Simulation summary

With DFT-PBEsol, we obtain for wurtzite GaN with Sc on 16.7% of the cation sites (stress-free, one quasi-random Ga40Sc8N48 cell) an a-axis lattice constant of 3.238 Å and a cell parameter c of 5.202 Å.
With DFT (LDA), we obtain for layered hexagonal phase of Al$_{0.75}$Sc$_{0.25}$N with a boron cation fraction of 8.33%, constrained to stay flat (in-plane lattice fixed to that of wurtzite (0001) at -3% biaxial strain, one Al$_{32}$Sc$_{12}$B$_{4}$N$_{48}$ special quasirandom structure) (remark: not checked against measurements) an a-axis lattice constant of 3.091 Å and a cell parameter c of 4.666 Å.